cubic MgYAu₂ [#225] was studied in r²SCAN, where its density of states within about 0.2 eV of the Fermi level equals 0.499 states/eV per atom, its mean Fermi velocity equals 7.829 10⁵ m/s, its shear modulus (Hill average) equals 16.66 GPa, its Young's modulus (Hill average) equals 47.17 GPa, its elastic constant C11 equals 123.3 GPa and its elastic constant C12 equals 77.62 GPa.
Within rMS-RPBEl, Ti2SSeTe2 [P3m1] is found to have a density of states within about 0.2 eV of the Fermi level of 0.368 states/eV per atom.
orthorhombic Sr₂IrRuFe₂Si₄ [#21] was studied in HSEsol, where its density of states within about 0.2 eV of the Fermi level equals 0.262 states/eV per atom and its spin polarisation near the Fermi level equals 6.09 %.
V6Mo [R-3] (+1.5% biaxial strain in the (0001) plane) was studied in PBEsol, where its density of states within about 0.2 eV of the Fermi level equals 1.456 states/eV per atom, its energy relative to the unstrained cell equals 3.669 meV/atom and its mean in-plane stress, positive in tension equals 2.811 GPa.
tetragonal VAu [#129] (under 16 GPa) was studied in rSCAN, where its density of states within about 0.2 eV of the Fermi level equals 0.533 states/eV per atom, its mean Fermi velocity equals 4.031 10⁵ m/s, its spin polarisation near the Fermi level equals 28.57 % and its largest spin moment on one atom equals 0.809 μB.
Ti2WIn [P4/mmm] was studied in HSE06, where its density of states within about 0.2 eV of the Fermi level equals 0.428 states/eV per atom and its mean Fermi velocity equals 4.641 10⁵ m/s.
Within MGGAC, Nd2Ni2GeSi [P-6m2] is found to have a density of states within about 0.2 eV of the Fermi level of 0.858 states/eV per atom, a spin polarisation near the Fermi level of 43.60 % and a largest spin moment on one atom of 2.732 μB.
Within vdW-DF-C09, In2Ga2P3Sb [R3m] is found to have a density of states within about 0.2 eV of the Fermi level of 0.032 states/eV per atom.
Within PBEsol, rhombohedral Hf₂V₃Ni [#166] is found to have a density of states within about 0.2 eV of the Fermi level of 0.943 states/eV per atom, a shear modulus (Hill average) of 68.97 GPa, a Young's modulus (Hill average) of 182.4 GPa, an elastic constant C11 of 247.3 GPa, an elastic constant C12 of 124.9 GPa and an elastic constant C13 of 128.2 GPa.
Within PBEsol, tetragonal InTlS₂ [#140] is found to have a density of states within about 0.2 eV of the Fermi level of 0.190 states/eV per atom, a shear modulus (Hill average) of 17.74 GPa, a Young's modulus (Hill average) of 43.64 GPa, an elastic constant C11 of 54.69 GPa, an elastic constant C12 of 16.67 GPa and an elastic constant C13 of 9.77 GPa.
hexagonal zirconium dialuminide [#191] (ε_[1-100] = -3%, uniaxial) was studied in SCAN, where its density of states within about 0.2 eV of the Fermi level equals 0.353 states/eV per atom, its mean Fermi velocity equals 6.787 10⁵ m/s and its uniaxial stress, positive in tension equals -6.142 GPa.
Within PBEsol, tetragonal CaZn₂Si₂ [#139] is found to have a density of states within about 0.2 eV of the Fermi level of 0.210 states/eV per atom.
Within LDA, rhombohedral Pd₂Ag₃ [#166] is found to have a density of states within about 0.2 eV of the Fermi level of 0.445 states/eV per atom.
tetragonal CaIrGe₃ [#107] was studied in LDA, where its density of states within about 0.2 eV of the Fermi level equals 0.335 states/eV per atom.
Within rSCAN, tetragonal YZrPt [#129] is found to have a density of states within about 0.2 eV of the Fermi level of 0.897 states/eV per atom.
tetragonal Nb₃Pd₂ [#139] ((001) plane strained biaxially by +1.5%) was studied in HSE06, where its density of states within about 0.2 eV of the Fermi level equals 0.671 states/eV per atom, its energy relative to the unstrained cell equals 7.729 meV/atom and its mean in-plane stress, positive in tension equals 4.986 GPa.
TaNb2N3 [P4/mmm] was studied in optB86b-vdW, where its density of states within about 0.2 eV of the Fermi level equals 0.780 states/eV per atom.
Within PBEsol+SOC, Mn3HgS2Te2 [P3m1] (remark: not the ground state) is found to have a density of states within about 0.2 eV of the Fermi level of 0.399 states/eV per atom, a largest spin moment on one atom of 4.367 μB and a largest orbital moment on one atom, in size of 0.032 μB.
Within LDA (VWN), trigonal HfSeTe [#156] (under 1.5 GPa) is found to have a density of states within about 0.2 eV of the Fermi level of 0.226 states/eV per atom and a mean Fermi velocity of 3.796 10⁵ m/s.
Within LDA, cubic Mg₆Ga₂N [#225] is found to have a density of states within about 0.2 eV of the Fermi level of 0.429 states/eV per atom.
rhombohedral TiZrPbSe₆ [#146] was studied in r²SCAN, where its density of states within about 0.2 eV of the Fermi level equals 0.642 states/eV per atom.
hexagonal SrCd₂Ag₃ [#191] was studied in optB88-vdW, where its density of states within about 0.2 eV of the Fermi level equals 0.315 states/eV per atom.
hexagonal ScAgSn [#186] was studied in MN15-L, where its density of states within about 0.2 eV of the Fermi level equals 0.215 states/eV per atom.
tetragonal Ti₂WSi₂ [#127] was studied in AM05, where its density of states within about 0.2 eV of the Fermi level equals 0.404 states/eV per atom.